Calculated properties

ωB97M-V/SMD//B3LYP-D4 run on the second intermediate in the aqueous cleavage of the Ta-O bond of TaO(OH)2-OTaO(OH)2 (a cluster model of Ta2O5) by HF, 3 further explicit waters, etchant at 1 mol/L, a path on which the metal first binds the new group; at this point: with the bond whole and a new group other than water on the metal finished: Wiberg bond index (WBI) for the Ta-O bond to the departing group = 0.45, IAO atomic charge at the Ta centre = 1.96 e, IAO charge on the leaving O = -0.81 e, bond order (Wiberg) of the new Ta–F linkage = 0.61
ωB97M-V/SMD//B3LYP-D4 run on the third intermediate in the aqueous cleavage of the Ta-O bond of TaO(OH)2-OTaO(OH)2 (a cluster model of Ta2O5) by two HF, 3 further explicit waters, etchant at 1 mol/L, its parts already together, a path on which the metal first binds the new group; at this point: with the bond whole and a new group other than water on the metal finished: Wiberg bond index (WBI) for the Ta-O bond to the departing group = 0.89, IAO atomic charge at the Ta centre = 2.07 e, IAO charge on the leaving O = -0.79 e
ωB97M-V/SMD//B3LYP-D4 run on TS1 structure for attack of HBr on TaO(OH)2-OTaO(OH)2 (a molecular model of Ta2O5) leading to Ta–O cleavage in water, 3 further explicit waters, etchant at 1 mol/L, its parts already together, a path on which the metal first binds the new group; at this point: Ta-Br forms finished: Wiberg bond index (WBI) for the Ta-O bond to the departing group = 0.52, IAO atomic charge at the Ta centre = 1.96 e, IAO charge on the leaving O = -0.80 e, bond order (Wiberg) of the nascent Ta–Br bond = 0.06
ωB97M-V/SMD//B3LYP-D4 run on the second intermediate in the aqueous cleavage of the Ta-O bond of TaO(OH)2-OTaO(OH)2 (a cluster model of Ta2O5) by HF with H3O⁺, 3 further explicit waters, etchant at 1 mol/L, its parts already together, a path on which the metal first binds the new group; at this point: with the bond whole and a new group other than water on the metal finished: Wiberg bond index (WBI) for the Ta-O bond to the departing group = 0.44, IAO atomic charge at the Ta centre = 2.05 e, IAO charge on the leaving O = -0.81 e, bond order (Wiberg) of the new Ta–F linkage = 0.65
ωB97M-V/SMD//B3LYP-D4 run on third transition state for Ta–O bond cleavage in TaO(OH)2-OTaO(OH)2 (Ta2O5 cluster model) by H2SO4 in water, 3 further explicit waters, etchant at 1 mol/L, its parts already together, a path on which the metal first binds the new group; at this point: H transfer finished: Wiberg bond index (WBI) for the Ta-O bond to the departing group = 0.28, IAO atomic charge at the Ta centre = 1.99 e, IAO charge on the leaving O = -0.76 e
ωB97M-V/SMD//B3LYP-D4 run on TS1 structure for attack of NH3 on TaO(OH)2-OTaO(OH)2 (a molecular model of Ta2O5) leading to Ta–O cleavage in water, 3 further explicit waters, etchant at 1 mol/L, a path on which the metal first binds the new group; at this point: Ta-N forms finished: Wiberg bond index (WBI) for the Ta-O bond to the departing group = 0.78, IAO atomic charge at the Ta centre = 1.93 e, IAO charge on the leaving O = -0.85 e, bond order (Wiberg) of the nascent Ta–N bond = 0.04
ωB97M-V/SMD//B3LYP-D4 run on third intermediate in the aqueous cleavage of the Ta-O bond of TaO(OH)2-OTaO(OH)2 (a cluster model of Ta2O5) by HF2⁻ with NH4⁺, 3 further explicit waters, etchant at 1 mol/L, its parts already together, a path on which the metal first binds the new group; at this point: with the bond whole and a new group other than water on the metal finished: Wiberg bond index (WBI) for the Ta-O bond to the departing group = 0.26, IAO atomic charge at the Ta centre = 1.97 e, IAO charge on the leaving O = -0.85 e
ωB97M-V/SMD//B3LYP-D4 run on third transition state in the aqueous cleavage of the Ta-O bond of TaO(OH)2-OTaO(OH)2 (a cluster model of Ta2O5) by acetic acid, 3 further explicit waters, etchant at 1 mol/L, a path on which the metal first binds the new group; at this point: Ta-O breaks finished: Wiberg bond index (WBI) for the Ta-O bond to the departing group = 0.05, IAO atomic charge at the Ta centre = 2.07 e, IAO charge on the leaving O = -0.83 e
ωB97M-V/SMD//B3LYP-D4 run on first intermediate of Ta–O bond scission in TaO(OH)2-OTaO(OH)2 (Ta2O5 cluster model) by aqueous H2PO4⁻, 3 further explicit waters, etchant at 1 mol/L, a path on which the metal first binds the new group; at this point: with the bond whole and a new group other than water on the metal finished: Wiberg bond index (WBI) for the Ta-O bond to the departing group = 0.72, IAO atomic charge at the Ta centre = 1.98 e, IAO charge on the leaving O = -0.82 e
ωB97M-V/SMD//B3LYP-D4 run on transition state in the aqueous cleavage of the Ta-O bond of TaO(OH)2-OTaO(OH)2 (a cluster model of Ta2O5) by acid hydrolysis with H3O⁺, 3 further explicit waters, etchant at 1 mol/L, hydrolysis; at this point: Ta-O breaks finished: Wiberg bond index (WBI) for the Ta-O bond to the departing group = 0.03, IAO atomic charge at the Ta centre = 2.06 e, IAO charge on the leaving O = -0.83 e
ωB97M-V/SMD//B3LYP-D4 run on the second transition state in the aqueous cleavage of the Ta-O bond of TaO(OH)2-OTaO(OH)2 (a cluster model of Ta2O5) by HF with H3O⁺, 3 further explicit waters, etchant at 1 mol/L, its parts already together, a path on which the metal first binds the new group; at this point: 2 H transfers finished: Wiberg bond index (WBI) for the Ta-O bond to the departing group = 0.65, IAO atomic charge at the Ta centre = 2.06 e, IAO charge on the leaving O = -0.84 e